{"formula": "sodium manganese dioxide", "sg": "Pmmn, #59", "xc": "r2SCAN", "net magnetization [μB/atom]": 0.0}
{"formula": "OsOBr", "sg": "Pmmn, #59", "xc": "r2SCAN+D3", "net magnetization [μB/atom]": 0.0}
{"formula": "Na4HgP2", "sg": "R-3m, #166", "xc": "PBE", "net magnetization [μB/atom]": 0.0}
{"formula": "CsCr2Cl4F3", "sg": "I41/amd, #141", "xc": "r2SCAN+U+rVV10", "net magnetization [μB/atom]": 0.0}
{"formula": "Rb3Cu4Se8", "sg": "P4/m, #83", "xc": "r2SCAN", "net magnetization [μB/atom]": 0.0}
{"formula": "Mn2Ga2O7", "sg": "Fd-3m, #227", "xc": "r2SCAN", "net magnetization [μB/atom]": 0.5}
{"formula": "Tl4BaSI4", "sg": "I4/m, #87", "xc": "r2SCAN", "net magnetization [μB/atom]": 0.0}
{"formula": "Li7CuGe2", "sg": "R-3m, #166", "xc": "PBE", "net magnetization [μB/atom]": 0.0}
{"formula": "Z-phase CrNbN", "xc": "PBE", "net magnetization [μB/atom]": 0.0}
{"formula": "SiAs2", "sg": "P-42m", "xc": "r2SCAN+rVV10", "net magnetization [μB/atom]": 0.0}
{"formula": "Y2Co9Ni6Cu2", "sg": "P63/mmc, #194", "xc": "r2SCAN", "net magnetization [μB/atom]": 0.9}
{"formula": "RhSnS", "sg": "P21/c", "xc": "r2SCAN+rVV10", "net magnetization [μB/atom]": 0.0}
{"formula": "LiScSe2", "sg": "Imma", "xc": "r2SCAN+D4", "net magnetization [μB/atom]": 0.0}
{"formula": "Ag2TeS4", "sg": "C2, #5", "xc": "PBE", "net magnetization [μB/atom]": 0.0}
{"formula": "PtOF2", "sg": "P21/m, #11", "xc": "r2SCAN+D4", "net magnetization [μB/atom]": 0.0}
{"formula": "NiCr2GeO6", "sg": "R3, #146", "xc": "r2SCAN+U", "net magnetization [μB/atom]": 0.2}
{"formula": "KLiNd2Mo4O16", "sg": "C2/c, #15", "xc": "r2SCAN+rVV10", "remark": "4f moments left out", "net magnetization [μB/atom]": 0.0}
{"formula": "C4S6", "sg": "P21/c, #14", "xc": "r2SCAN+D4", "net magnetization [μB/atom]": 0.0}
{"formula": "(NS2Cl4)2(SO4)", "sg": "P1, #1", "xc": "r2SCAN+D3", "net magnetization [μB/atom]": 0.0}
{"formula": "CsRbAu2", "sg": "P4/mmm, #123", "xc": "r2SCAN+rVV10", "net magnetization [μB/atom]": 0.0}
{"formula": "Cs2MnCrO4", "sg": "I-4, #82", "xc": "r2SCAN", "net magnetization [μB/atom]": 0.4}
{"formula": "BaThV2O8", "sg": "I-4m2, #119", "xc": "r2SCAN", "net magnetization [μB/atom]": 0.0}
{"formula": "K2Pt3S4", "sg": "Fddd, #70", "xc": "r2SCAN", "net magnetization [μB/atom]": 0.0}
{"formula": "LaCoAl4", "sg": "Pmma, #51", "xc": "PBE", "net magnetization [μB/atom]": 0.0}
{"formula": "Ta2Cr3Al15", "sg": "Fmmm, #69", "xc": "PBE", "net magnetization [μB/atom]": 0.0}
{"formula": "Si2NCl5", "sg": "P-1, #2", "xc": "r2SCAN+D4", "net magnetization [μB/atom]": 0.0}
{"formula": "Mn2Ge", "sg": "P4/nmm, #129", "xc": "r2SCAN", "net magnetization [μB/atom]": 0.0}
{"formula": "La2VTcO6", "sg": "R-3", "xc": "r2SCAN+U", "net magnetization [μB/atom]": 0.0}
{"formula": "LaI3", "sg": "Pmmn", "xc": "r2SCAN", "net magnetization [μB/atom]": 0.0}
{"formula": "Sc2BCl", "sg": "R-3m", "xc": "r2SCAN+rVV10", "net magnetization [μB/atom]": 0.0}
{"formula": "Cs2PbCuCl6", "sg": "Fm-3m", "xc": "r2SCAN+rVV10", "net magnetization [μB/atom]": 0.0}
{"formula": "SrI2", "sg": "C2/m", "xc": "r2SCAN+rVV10", "net magnetization [μB/atom]": 0.0}